gaseous TiCpH3⁻ (doublet, anion of: (cyclopentadienyl)trihydridotitanium) was studied in ωB97X-D3(BJ), where its lowest spin population from Hirshfeld analysis for a terminal hydrogen attached to the titanium centre equals 0.00 and its maximum Hirshfeld spin population on a single terminal H atom bonded to the central Ti equals 0.01.